Computed values

Calculations on RhIn$_2$ (space group Fm$\bar{3}$m, cubic) with M06-SX (remark: doubtful: it includes the strain energy of another functional's geometry) yield a total-energy difference E − E_I4/mcm of 119.6 meV per atom.
Calculations on CoGe$_2$ (space group C2/m, monoclinic) with BLYP (remark: doubtful: it includes the strain energy of another functional's geometry) yield a total-energy difference E − E_I4/mcm of -41.52 meV per atom.